DFT results

Formula & System & Method & Remark & BDE at 0 K [eV] \\
\hline
gas-phase dissociation WO(OMe) → W(OMe) + O & - & PBE0-D3(BJ)//ωB97X-D3(BJ) & not checked against measurements; a ground state's spin is unsure & 7.76 \\
gas-phase dissociation GaMe(NMe2)2 → Ga(NMe2)2 + CH3 & - & PBE0-D3(BJ)//ωB97X-D3(BJ) & not checked against measurements & 3.18 \\
dissociation of BF(OH) into B(OH) and F in the gas phase & - & PBE0-D3(BJ)//ωB97X-D3(BJ) & not checked against measurements & 5.25 \\
the gas-phase dissociation Sb(NH2)3 → Sb(NH2)2 + NH2 & - & ωB97M-V//ωB97X-D3(BJ) & not checked against measurements & 2.91 \\
gas-phase dissociation Zr(OMe)4(CO) → Zr(OMe)3(CO) + OCH3 & - & r2SCAN-D4//ωB97X-D3(BJ) & not checked against measurements & 3.94 \\
gas-phase dissociation InMe2I → InMe2 + I & - & B2GP-PLYP-D3(BJ)//ωB97X-D3(BJ) & not checked against measurements & 3.23 \\
the gas-phase dissociation AlMe(nPr) → Al(nPr) + CH3 & - & r2SCAN-D4//ωB97X-D3(BJ) & not checked against measurements & 2.05 \\
gas-phase dissociation GaHEt → GaEt + H & - & ωB97M-V//ωB97X-D3(BJ) & not checked against measurements & 1.62 \\
dissociation of PbCl$_4$ into PbCl$_3$ and Cl in the gas phase & - & ωB97M-V//ωB97X-D3(BJ) & not checked against measurements & 2.59 \\
dissociation of SiHF$_3$ into SiF$_3$ and H in the gas phase & - & ωB97M-V//ωB97X-D3(BJ) & not checked against measurements & 4.28 \\
the gas-phase dissociation SiCl2(PMe3) → SiCl(PMe3) + Cl & - & PBE0-D3(BJ)//ωB97X-D3(BJ) & not checked against measurements & 4.17 \\
the gas-phase dissociation C4H2 → CHCC + CH & parent molecule: butadiyne & r2SCAN-D4//ωB97X-D3(BJ) & not checked against measurements & 8.78 \\
gas-phase dissociation SnCpMe3 → SnCpMe2 + CH3 & - & B2GP-PLYP-D3(BJ)//ωB97X-D3(BJ) & not checked against measurements & 2.86 \\
the gas-phase dissociation TaCl3Br → TaCl3 + Br & - & ωB97M-V//ωB97X-D3(BJ) & not checked against measurements; a ground state's spin is unsure; spin-contaminated & 3.52 \\
dissociation of RhHF$_2$ into RhF$_2$ and H in the gas phase & - & ωB97M-V//ωB97X-D3(BJ) & not checked against measurements & 1.99 \\
gas-phase dissociation ScCl2(NHMe) → ScCl2 + NHMe & - & r2SCAN-D4//ωB97X-D3(BJ) & not checked against measurements & 4.04 \\
gas-phase dissociation tBuCl → tBu + Cl & parent molecule: tert-butyl chloride & PBE0-D3(BJ)//ωB97X-D3(BJ) & not checked against measurements & 3.46 \\
the gas-phase dissociation SiMe3 → SiMe2 + CH3 & - & B2GP-PLYP-D3(BJ)//ωB97X-D3(BJ) & not checked against measurements & 2.69 \\
the gas-phase dissociation ZrCl4(thf) → ZrCl3(thf) + Cl & thf: tetrahydrofuran & r2SCAN-D4//ωB97X-D3(BJ) & not checked against measurements & 4.80 \\
dissociation of MnOCl$_2$ into MnCl$_2$ and O in the gas phase & - & PBE0-D3(BJ)//ωB97X-D3(BJ) & not checked against measurements & 2.29 \\
dissociation of SiHCl$_3$ into SiHCl$_2$ and Cl in the gas phase & - & PBE0-D3(BJ)//ωB97X-D3(BJ) & not checked against measurements & 4.61 \\
gas-phase dissociation AlMe3(NHMe2) → AlMe3 + HNMe2 & - & ωB97M-V//ωB97X-D3(BJ) & not checked against measurements & 1.17 \\
bond scission in a free GeH(SiH$_3$) molecule to form GeH and SiH$_3$ & - & ωB97M-V//ωB97X-D3(BJ) & not checked against measurements & 2.43 \\
dissociation of W(CF$_3$)F$_5$ into W(CF$_3$)F$_4$ and F in the gas phase & - & ωB97M-V//ωB97X-D3(BJ) & not checked against measurements & 4.29 \\
bond scission in a free Rh(O$_2$CH)$_3$ molecule to form Rh(O$_2$CH)$_2$ and O$_2$CH & - & r2SCAN-D4//ωB97X-D3(BJ) & not checked against measurements & 3.08 \\
gas-phase dissociation SiH3Et → SiH2Et + H & - & ωB97M-V//ωB97X-D3(BJ) & not checked against measurements & 3.96 \\
gas-phase dissociation CH2=C=O → CH2C + O & parent molecule: ketene & r2SCAN-D4//ωB97X-D3(BJ) & not checked against measurements & 7.61 \\
the gas-phase dissociation ZrClBr → ZrBr + Cl & - & PBE0-D3(BJ)//ωB97X-D3(BJ) & not checked against measurements; a ground state's spin is unsure & 5.25 \\
the gas-phase dissociation SnMe2(OH) → SnMe2 + OH & - & ωB97M-V//ωB97X-D3(BJ) & not checked against measurements & 2.82 \\
dissociation of POCl into PCl and O in the gas phase & - & ωB97M-V//ωB97X-D3(BJ) & not checked against measurements & 6.62 \\
gas-phase dissociation Mo(NCMe)2 → Mo(NCMe) + MeCN & NCMe: acetonitrile & PBE0-D3(BJ)//ωB97X-D3(BJ) & not checked against measurements & 0.23 \\
gas-phase dissociation WF5(NEtMe) → WF5 + NEtMe & - & r2SCAN-D4//ωB97X-D3(BJ) & not checked against measurements & 3.25 \\